Computed values

[DFT-PBEsol] scheelite-type BaMoO4 (space group I41/a), Mo-site Gd, substitution level 1/4: total spin moment per cell = 4 Bohr magnetons, maximum site-projected spin moment = 6.505 Bohr magnetons